Computed values

crystal, case, functional, remark, result
"HfO2:(La,V) in the polar Pca2₁ phase, on 6.25% and 6.25% of cation sites respectively", "fully relaxed, one Hf28La2V2O64 special quasirandom structure (SQS), single-domain, x_1 along the long axis and x_3 along P, with P referenced to fluorite", DFT-PBEsol, "not checked against measurements; uncertain, as one strain is very soft; functionals disagree widely", piezoelectric constant d33 -2.0 pm/V
non-crystalline Ta2O5 carrying 4.7 OH per nm² of surface, "C atom (bonded to 2 O and C) of intact adsorbed acetic acid, surface coverage 0.79 nm⁻²", r²SCAN ΔSCF on r²SCAN+rVV10 geometries, "not checked against measurements; one small patch, and a learned potential made the glass; the surface is metastable, as it has a lower form; at best metastable, as a reacted form is lower; less sure, as electrons probably drifted into a level that the hole pulls down", core-level C 1s binding-energy shift (relative to C bonded to 2 O and C in gaseous AcOH) -1.08 eV; final-state (screening) part of the C 1s shift (relative to C bonded to 2 O and C in gaseous AcOH) -1.88 eV
dissociation of adsorbed CCHCH2O into adsorbed CCHCHO and H on Pt(111), -, optB88-vdW//rev-vdW-DF2, the same calculation in rev-vdW-DF2 missed its lab check, activation barrier from the adsorbed reactant 0.50 eV
H-terminated 4H-SiC(0001) (one H per surface Si atom), "band of the antisymmetric C-H stretch of CH3 bonded to N (the 3rd highest in wavenumber of 3 such; 6 modes per cell) at the reacting site after the step Si-H* + Hf(NMe2)4 → Si-Hf(NMe2)3* + HNMe2, lateral cell size 1.0 nm²", r²SCAN+rVV10, the product may have lower forms, harmonic wavenumber (intensity-weighted mean) 2986 cm-1; anharmonic wavenumber (Morse estimate) 2854 cm-1; harmonic wavenumber with D in place of H 2211 cm-1
non-crystalline In–Ga–Zn oxide with [In]:[Ga]:[Zn] = 2:1:2, "O atom (neighbours Ga at 1.93 Å (which has 4 O), Ga at 1.93 Å (4 O), Zn at 2.00 Å (4 O), Zn at 2.05 Å (2 O); 2.86 Å from the defect) at an O vacancy with one H 2.2 Å away (charge -1; as H on metal; the missing O was bonded to 2 In and 1 Zn; the metals nearest to the vacant site are Zn at 1.7 Å, In at 2.0 Å, In at 2.4 Å, Zn at 2.9 Å and Ga at 3.5 Å)", HSE06 on r²SCAN geometries, "such values missed their lab check; a learned potential made the glass; metals trap two of the electrons, and in HSE06 such forms are almost never as stable as charge +1", quadrupole coupling C_Q of ¹⁷O 1.54 MHz; field-gradient asymmetry η 0.76
the aqueous cleavage of the Si-O bond of SiF3-OSiH3 (a cluster model of SiO2) by H3PO4, "1 further explicit water, etchant at 1 mol/L, associative path", B3LYP-D4/C-PCM, this method missed its lab check, Gibbs energy rise at 25 °C (between the two points that set ωB97M-V's barrier) 66.6 kJ/mol
bare (0001) face of beta-Si3N4, "surface N atom (bonded to Si, and to Mo of the adsorbate; 1.1 Å above the adsorbate-free surface's top heavy atom) beside reacted MoF6 (split into F3Mo (on N) and 3 × F (on Si)), surface coverage 0.67 nm⁻²", r²SCAN+rVV10, "the surface is metastable, as it has a lower form; other products may be lower", bond length N-Si 1.81 Å; bond length N-Mo (to the adsorbate) 1.68 Å
Mn at the Σ3 (110) twist grain boundary in bcc Mo, "substituting for Mo, 1.19 solute atoms per nm²", DFT-PBEsol, the functionals differ on the solute's moment, magnetic moment of the Mn solute 2.34 μB
amorphous In-Ga-Zn oxide (In:Ga:Zn = 1:2:1), "O atom (bonded to 1 In, 1 Ga and 1 Zn; 4.00 Å from the defect) at interstitial H (charge -1; as H on metal; nearest metals Ga at 1.6 Å, Ga at 1.8 Å, Ga at 2.8 Å, In at 3.0 Å and Ga at 3.2 Å)", DFT-r2SCAN, "not checked against measurements; a learned potential made the glass; usually not the lowest form at this charge; without the cell's charged background, about 0.2 eV higher per unit of positive charge; with the core hole its sign may differ", initial-state O 1s binding-energy shift (relative to its element's mean in the defect-free film) -0.17 eV; initial-state O 1s binding-energy shift (relative to the same atom without the defect) 0.04 eV
"EtOH adsorbed on GaN(0001), with three F for every four top Ga atoms", "coverage 0.95 per nm², intact", ωB97M-V//r²SCAN+rVV10, not checked against measurements; the slab has an unscreened polarization field; a bond of the surface opens, adsorption energy (negative if bound) -2.05 eV
InGaZnO4 in a low-density amorphous state at 4.75 g/cm³, "In atom (neighbours O at 2.09, 2.09, 2.25 and 2.34 Å; H at 1.74 Å; nearest metal Zn at 3.03 Å; 1.74 Å from the defect) at two interstitial H from a split H2 (charge 0; as one H on metal and a hydroxyl; the metals nearest to either H are In at 1.7 Å, Zn at 2.4 Å, Zn at 2.4 Å, In at 2.8 Å and Zn at 3.4 Å)", LAK on r²SCAN geometries, "such values missed their lab check, which had only other elements; a learned potential made the glass; the structure isn't a minimum in HSE06", quadrupole coupling C_Q of ¹¹⁵In -358 MHz; field-gradient asymmetry η 0.69
amorphous indium-gallium oxide (2:1 In:Ga), "In atom (bonded to 6 O; to 7 O without the defect; 2.50 Å from the defect) at interstitial H (charge -1; as a hydroxyl; nearest metals In at 2.4 Å, In at 2.5 Å, In at 2.5 Å, In at 2.6 Å and Ga at 3.0 Å)", LAK on r²SCAN geometries, "such values missed their lab check, which had only other elements; a learned potential made the glass; metals trap two of the electrons, and in HSE06 such forms are almost never as stable as charge +1; includes a lasting rearrangement of the glass", quadrupole coupling C_Q of ¹¹⁵In 163 MHz
amorphous In-Ga-Zn oxide (In:Ga:Zn = 3:2:1), "In atom (bonded to 6 O; 3.62 Å from the defect) (the higher in shift of 2 such) at an O vacancy (charge 0; the missing O was bonded to 2 In and 1 Ga; nearest metals In at 1.7 Å, In at 1.9 Å, Ga at 2.6 Å, Ga at 3.1 Å and Ga at 3.4 Å)", DFT-r2SCAN, not checked against measurements; a learned potential made the glass; with the core hole its sign may differ, initial-state In 1s binding-energy shift (relative to its element's mean in the defect-free film) -0.27 eV; initial-state In 1s binding-energy shift (relative to the same atom without the defect) -0.15 eV
a Si dangling bond (backed by two Ge and one Si) near the interface of HfO2/SiO2 on Si0.75Ge0.25(001) strained to Si, "0.6 Å into the Si0.75Ge0.25 from interface 4, the lower (001) face of Si0.75Ge0.25 against SiO2, total charge 0, reaction: Si• + HCl → Si-Cl + H", r²SCAN+rVV10, one path at one site in one model; not checked against measurements, reaction energy from separated reactants to separated products 1.11 eV
4H-SiC substrate with its polar faces covered by nitrided SiO2, C atom (bonded to 3 Si at 1.83 to 1.85 Å and 1 Al at 1.91 Å; bonded to the added Al; 4.0 Å into the 4H-SiC from the interface at the Si face (0001) of 4H-SiC) at Al on Si's site with added H (charge 0; 1.5 Å into the 4H-SiC from the interface at the Si face (0001) of 4H-SiC) in a stack, PBEsol ΔSCF on HSE06 geometries, atoms' shifts narrowly missed their lab check; one small model of the interface, core-level C 1s binding-energy shift (relative to the mean line inside the 4H-SiC without the defect) -0.69 eV; initial-state part of the C 1s shift (relative to the mean line inside the 4H-SiC without the defect) -0.72 eV; final-state (screening) part of the C 1s shift (relative to the mean line inside the 4H-SiC without the defect) 0.03 eV
bare W(110), "C atom (in C8H23HfN4; bonded to 3 H and N; one of 7 alike) of reacted Hf(NMe2)4 (split into C8H23HfN4 (on W) and H (on W)), coverage 0.88 per nm²", RPBE ΔSCF on r²SCAN+rVV10 geometries, not checked against measurements; other products may be lower, "core-level C 1s binding-energy shift (relative to C bonded to 3 H and N in gaseous Hf(NMe2)4, a mean over 8 such atoms, after adding the adsorbate-free surface's work function) -0.63 eV"